We ran RPBE ΔSCF on r²SCAN+rVV10 geometries on an I atom (bonded to Zr, and to Cu of the surface; one of 2 alike) of intact adsorbed ZrI4 on bare Cu(111) surface (adsorbed at an areal density of 1.14/nm²) (remark: not checked against measurements) and found that its I 3d5/2 BE shift (after adding the work function of the surface without adsorbates, reference: I attached to Zr in ZrI4 vapor) is -1.86 eV. We ran HSE06 ΔSCF on r²SCAN+rVV10 geometries on an I atom (bonded to Si of the surface; one of 2 alike) of reacted SiI4 (split into I2Si (on Si) and 2 × I (on Si)) on clean Si(100)-p(2×2) with buckled dimers (adsorbed at an areal density of 0.85/nm²) (remark: not checked against measurements; other products may be lower) and found that its I 3d5/2 XPS chemical shift referenced to the I atom bonded to Si in the free SiI4 molecule is -2.09 eV. We ran r²SCAN ΔSCF on r²SCAN+rVV10 geometries on an I atom (bonded to 3 Ru of the surface) of reacted HI (split into I (on Ru) and H (on Ru)) on bare Ru(0001) surface (adsorbed at an areal density of 0.99/nm²) (remark: not checked against measurements; other products may be lower) and found that its I 3d5/2 BE shift (after adding the work function of the surface without adsorbates, reference: I attached to H in HI vapor) is -2.60 eV, its I 3d5/2 binding-energy shift excluding final-state relaxation, relative to I bound to H in gaseous HI and aligned to the vacuum level by adding the adsorbate-free work function is 1.28 eV and its final-state component ΔE_final of the I 3d5/2 shift from I bonded to H in HI gas, after addition of the work function of the surface without adsorbate is -3.88 eV. We ran PBEsol ΔSCF on r²SCAN+rVV10 geometries on an I atom (in I3Ti; bonded to Ti, and to Al of the surface; one of 3 alike) of reacted TiI4 (split into I3Ti (on Al and O) and I (on Al)) on bare α-Al2O3(0001) (coverage 0.73 per nm²) (remark: not checked against measurements; other products may be lower; less sure, as electrons probably drifted into a level that the hole pulls down) and found that its core-level I 3d5/2 binding-energy shift (relative to I bonded to Ti in gaseous titanium tetraiodide) is -0.83 eV.